According to a collision-limit estimate on ωB97M-V//PBE0-D3(BJ), the gas-phase reaction In(NH2)2(NMe2) → In(NH2)2 + NMe2 (remark: not checked against measurements) has a log10 of an upper bound on the high-pressure rate constant in s⁻¹ (200 °C) of -7.1, a log10 of an upper bound on the high-pressure rate constant in s⁻¹ (300 °C) of -2.5 and a log10 of an upper bound on the high-pressure rate constant in s⁻¹ (400 °C) of 0.7.